bare Pt(111), reaction Mo(PhEt)2 → C16H19Mo* + H* (by C-H scission; Mo(PhEt)2 = bis(ethylbenzene)molybdenum), 1.07 nm² cell, gas at 10 Pa | transition-state theory on optB88-vdW//r²SCAN+rVV10 (remark: r2SCAN+rVV10 missed its lab check on sticking probabilities; crowded by its periodic images; the adsorbed molecule has a nearly broken bond; with estimated vibrations) | Arrhenius activation energy E_a with the adsorbed state as initial state, T = 250 °C: 1.17 eV | base-10 logarithm of the unimolecular rate constant from the adsorbed state in s⁻¹ at 250 °C: 4.1
gaseous ZrS, name: zirconium monosulfide | ωB97M-V//ωB97X-D3(BJ) (remark: a ground state's spin is unsure; spin-contaminated) | ΔE for anion relaxation from the neutral equilibrium structure: -0.08 eV
amorphous InGaZnO4, O atom (bonded to 1 In, 2 Ga and 1 Zn; 2.71 Å from the defect) at an O vacancy (charge 0; the missing O was bonded to 3 In and 1 Ga; nearest metals Ga at 1.8 Å, In at 2.0 Å, In at 2.3 Å, In at 2.6 Å and Ga at 3.6 Å) | HSE06 on r²SCAN geometries (remark: such values missed their lab check; a learned potential made the glass; it may ionize in a larger cell) | ¹⁷O quadrupolar coupling constant C_Q: -2.03 MHz
Ge-doped GaN (P63mc, 2.08% of N sites substituted, 9.2×10²⁰ cm⁻³), neutral dopants on a regular lattice, r2SCAN cell of the dopant-free crystal, SOC off | TASK on r²SCAN geometries (remark: not checked against measurements) | magnetic moment per impurity atom: 1 μ_B | on-site magnetic moment of germanium: 0.26 μ_B | magnetic moment μ_NN on the neighbors of Ge: 0.15 μ_B